DFT results

- Cd2SSe2Zn (Cmc2_1, #36), -2.4% [100] uniaxial strain: vdW-DF-cx calculated band gap 1.0 eV
- Ag4AlMg5 (P4/mmm, #123): hybrid DFT (HSE06) calculated band gap 0.0 eV
- Ag2HgSeSiTe3 (Cm, #8): revPBE0 calculated band gap 1.5 eV
- PdSSi (Pca2_1, #29): M06-HF calculated band gap 5.0 eV